First-principles data

## a-In-Zn-O (cation ratio In:Zn = 1:1), In atom (bonded to 5 O; to 6 O without the defect; 2.69 Å from the defect) at an O vacancy holding one H (charge +1; as H on metal; the missing O was bonded to 3 In and 1 Zn; nearest metals Zn at 1.9 Å, In at 2.2 Å, In at 2.6 Å, In at 2.7 Å and Zn at 2.7 Å)
LAK on r²SCAN geometries results
remark: such values missed their lab check, which had only other elements; a learned potential made the glass; the sign means little, as η is near 1
quadrupole coupling C_Q of ¹¹⁵In: 206 MHz

## aqueous Ge-Ge bond oxidation with H2O2 as the oxidant in the Ge(GeH3)(SiH3)(OH)-GeH3 cluster used to model SiGe, 3 further explicit waters, etchant at 1 mol/L, multistep oxidation
ωB97M-V/C-PCM//B3LYP-D4 results
remark: this method missed its lab check; the change with temperature is unreliable; ωB97M-V's barriers for Ge and SiGe are far above those from measured etch rates
log10 of the Eyring rate per bond in s⁻¹ (80 °C, 1 mol/L of etchant): -11.8

## clean W(110), reaction HexSH → C6H13S* + H* (by S-H scission; HexSH = hexanethiol), 1.13 nm² cell, gas at 10 Pa
transition-state theory on r²SCAN+rVV10 results
remark: this method missed its lab check on sticking probabilities; an upper limit; no saddle was found
log10 of the reaction probability per collision (250 °C): 0.0

## gas-phase dissociative ionization e⁻ + IrCp(CO)(PF3) → IrCp(PF3)⁺ + CO + 2 e⁻
PBE0-D3(BJ)//ωB97X-D3(BJ) results
remark: not checked against measurements
thermochemical threshold energy at 0 K: 10.09 eV

## amorphous AlN network, reaction Al-N + HF → Al-F + H-N of one molecule with one Al-N bond, at one 1.99 Å bond picked as typical, with the attacked Al bonded to 4 N, and the leaving N to 4 Al at angles of 102°, 103° and 126° to the bond
PBE0-D3(BJ) on r²SCAN+rVV10 geometries results
remark: the same calculation in r2SCAN+rVV10 missed its lab check on reaction energies; a learned potential made the glass; other bonds change too; the search is unsure in glasses with a metal; the molecule falls apart with no barrier
reaction energy (from the free gas and the empty glass, negative if favourable): -0.51 eV

## amorphous Si3N4 surface with 4.3 NH2 nm⁻² and 4.3 NH nm⁻², reaction N-H* + RuCpEt(CO)2 → N-RuEt(CO)2* + CpH (RuCpEt(CO)2 = dicarbonyl(cyclopentadienyl)(ethyl)ruthenium), 1.16 nm² cell
r²SCAN+rVV10 results
remark: one patch of a glass that a learned potential made; the slab has a lower form
Bader charge of the reacting N atom at the transition state: -2.02 e
Bader charge of the reacting H atom at the transition state: 0.32 e
Bader charge of the reacting Ru atom at the transition state: 1.00 e

## clean NiSi(010) surface (indexed in Pnma with b as the shortest axis), C atom (bonded to 3 H and Si) of intact adsorbed SiMeCl3, coverage 0.89 per nm²
RPBE ΔSCF on r²SCAN+rVV10 geometries results
remark: not checked against measurements; the thin slab distorts; the surface is metastable, as it has a lower form; at best metastable, as a reacted form is lower
core-level C 1s binding-energy shift (relative to C bonded to 3 H and Si in gaseous SiMeCl3, after adding the adsorbate-free surface's work function): -1.87 eV

## gas-phase reaction Hf(N(CH3)2)3Cp + C6H5OH → Hf(OC6H5)(N(CH3)2)3 + CpH, second reactant: a molecular model of a phenolic hydroxyl; surface modeled: an oxidised carbon mask, or a resist
ωB97X-D3(BJ) results
reaction entropy at 298 K and 1 bar: 15.5 J/(mol K)
zero-point contribution to the reaction enthalpy: -6.4 kJ/mol

## gas-phase ion-pair formation e⁻ + InMe(Me-amd) → InMe⁺ + Me-amd⁻ + e⁻, Me-amd: N,N'-dimethylacetamidinato
r²SCAN-D4//ωB97X-D3(BJ) results
remark: not checked against measurements
thermochemical threshold energy at 0 K: 7.66 eV

## amorphous 4:1:1 indium-gallium-zinc oxide, O atom (bonded to 3 In and 1 Zn; 3.34 Å from the defect) at an O vacancy holding one H (charge +1; as H on metal; the missing O was bonded to 3 In and 1 Ga; nearest metals In at 2.2 Å, In at 2.3 Å, Zn at 2.8 Å, In at 2.8 Å and Ga at 3.3 Å)
r²SCAN results
remark: such values missed their lab check; a learned potential made the glass; the sign means little, as η is near 1
quadrupole coupling C_Q of ¹⁷O: 1.83 MHz
field-gradient asymmetry η: 0.99

## unsupported 8-cation-layer (011) slab cleaved from ferroelectric o-ZrO2 (Pca21), polar axis c, 1×2 cell, with 1 × (OH⁻ added on the positive face and H⁺ added on the negative face) per 76 Å² cell
r²SCAN+rVV10 results
remark: not checked against measurements; includes the effect of the field from its faces' net charge
excess energy per surface area (mean of both faces, relative to the crystal and free H2O at 0 K): 1.588 J/m²
energy relative to the bulk monoclinic (P21/c) phase and free H2O at 0 K: 503.6 meV per cation

## cubic Rh (elemental rhodium) (No. 225), diffusion of interstitial He, under 1 bar of He, as if the solution stayed dilute and no compound formed
PBEsol + harmonic transition-state theory on rescaled r²SCAN geometries and vibrations results
remark: not checked against measurements; rough, as the barrier is comparable to kT
log10 of the permeability in atoms/(m s) (100 °C): -56.8
log10 of the permeability in atoms/(m s) (400 °C): -24.3
log10 of the permeability in atoms/(m s) (800 °C): -9.2

## added Na atom in a-SiO2, charge +1, mean over cells' lowest sites
r²SCAN results
remark: a learned potential made the glass
Bader charge of Na: 0.92 e
net spin moment: 0 μB

## amorphous SiO2 containing one OH for every six silicon atoms (simulated as Si36O75H6), reaction Si-OH + HF → Si-F + H2O of one molecule with one Si-OH bond, at one 1.61 Å bond picked as typical, with the attacked Si bonded to 4 O, and the leaving O to 1 H and 1 Si at an angle of 127° to the bond, in the product
r²SCAN+rVV10 results
remark: the glass is a bond-switching model
Bader charge of the attacked Si: 3.27 e
Bader charge of the molecule's F: -0.85 e

## gas-phase reaction SiMe3(OtBu) → SiMe2(OtBu) + Me
PBE0-D3(BJ) results
bond dissociation enthalpy at 298 K: 372.8 kJ/mol
reaction entropy at 298 K and 1 bar: 170 J/(mol K)

## amorphous InGaZnO4 of low density (5.53 g/cm³), Zn atom (bonded to 4 O; 3.59 Å from the defect) at interstitial H (charge +1; as a hydroxyl; nearest metals Zn at 2.4 Å, Ga at 2.5 Å, Ga at 2.5 Å, In at 2.6 Å and In at 3.0 Å)
LAK on r²SCAN geometries results
remark: such values missed their lab check; a learned potential made the glass; the sign means little, as η is near 1
quadrupole coupling C_Q of ⁶⁷Zn: 24.0 MHz

## tetragonal (P42/nmc) ZrO2 with Al on 3.12% of the cation sites, Sc on 3.12% of the cation sites and compensating vacancies on 1.56% of the O sites, stress-free, one quasi-random Zr30AlScO63 cell
HSE06 results
remark: not checked against measurements
mean optical permittivity: 4.66

## Pca21-phase Hf0.5Zr0.5O2 doped with 12.5% Al and 6.25% Si (cation-site basis) and containing 3.12% compensating O vacancies (O-site basis), stress-free, one quasi-random Hf13Zr13Al4Si2O62 cell, single domain, axis 1 the long one and 3 along the polarization as counted from fluorite
PBEsol results
remark: not checked against measurements; uncertain, as one strain is very soft
piezoelectric constant d31: -17.7 pm/V
piezoelectric constant d32: -1.0 pm/V
piezoelectric constant d15: -20.5 pm/V
piezoelectric constant d24: 14.2 pm/V

## the reaction Al(CH3)3F* + MoF5* → Al(CH3)2F* + Mo(CH3)F5* on Mo(321)
harmonic transition-state theory on rev-vdW-DF2 results
remark: this method missed its lab check on barriers; the barrier may be far too high, as the path may not begin at the reactant's lowest pose; only an estimate, as no saddle converged
log10 of the backward rate constant in s⁻¹ (300 °C, per site at unit coverages): 6.8

## amorphous 2:1:3 indium-gallium-zinc oxide, Zn atom (bonded to 4 O; to 5 O without the defect; 2.18 Å from the defect) at an O vacancy holding two H (charge +2; as one H on metal and a hydroxyl; the missing O was bonded to 1 In and 3 Zn; nearest metals Zn at 1.7 Å, Zn at 2.2 Å, Zn at 2.2 Å, In at 2.5 Å and Zn at 3.0 Å)
HSE06 on r²SCAN geometries results
remark: such values missed their lab check; a learned potential made the glass
quadrupole coupling C_Q of ⁶⁷Zn: -18.9 MHz

## zinc-blende CdS (F-43m), As on Cd's site
G₀W₀@r²SCAN + r²SCAN relaxation energies results
remark: a charge may not be stable; not converged with the cell's size; not checked against measurements
transition level above valence band (+2/+1): 0.47 eV

## La-substituted wurtzite Al0.75Sc0.25N (16.7% cation-site substitution), (0001) film at +1% biaxial strain, one quasi-random Al28Sc12La8N48 cell
r²SCAN results
remark: not checked against measurements
static permittivity perpendicular to c (at fixed strain): 12.95
static permittivity along c (at fixed strain): 16.68

## C6H6_ads on ruthenium (10-15)
optB88-vdW//rev-vdW-DF2 results
remark: the same calculation in rev-vdW-DF2 missed its lab check
adsorption energy (negative if bound): -2.37 eV
formation energy (against CH4(g) and H2(g)): 3.91 eV

## solid Zr2(NMe2)8, molecular crystal, space group C2/c, 2 formula units per primitive cell, hypothetical packing copied from the Hf analogue
r²SCAN+rVV10//rev-vdW-DF2 results
remark: the same calculation in rev-vdW-DF2 missed its lab check on differences between like compounds; melting and decomposition are ignored; a very soft mode may overstate the entropy and pressure
log10 of the vapor pressure in Pa (-25 °C): -4.0
log10 of the vapor pressure in Pa (25 °C): 0.1
log10 of the vapor pressure in Pa (75 °C): 2.9
sublimation temperature at a vapor pressure of 1 Torr: 332 K